r2SCAN+U+rVV10 shifted to the HSE06 gap gives RbCoRuCl6 in #5 a n (λ = 589 nm, E at 11° to c) of 1.84, a n (λ = 589 nm, E at 11° to a) of 1.94 and a refractive index along the b axis at 589 nm of 1.98. DFT (r2SCAN) predicts that TiPt3Ga in #15 has an interband contribution to ε_2 at 0.5 eV of 56, an interband contribution to ε_2 at 0.75 eV of 37, an interband contribution to ε_2 at 1 eV of 35, an interband contribution to ε_2 at 1.25 eV of 30, an interband contribution to ε_2 at 1.5 eV of 26 and an interband contribution to ε_2 at 2 eV of 27.